1. tetragonal PdTi₅ (P4/mmm): PBEsol (ρλ)_ab 8.572 10⁻¹⁶ Ω m², ρλ along the c-axis 19.17 10⁻¹⁶ Ω m², VRH Poisson's ratio 0.345, aggregate compressional wave velocity VP 5.675 km/s, polycrystalline transverse sound velocity 2.763 km/s, Debye temperature from elastic constants 365.5 K
2. tetragonal In₂RhPt (P4/mmm): PBEsol (ρλ)_ab 17.30 10⁻¹⁶ Ω m², ρλ along the c-axis 7.338 10⁻¹⁶ Ω m², VRH Poisson's ratio 0.362, aggregate compressional wave velocity VP 4.277 km/s, polycrystalline transverse sound velocity 1.986 km/s, Debye temperature from elastic constants 260.2 K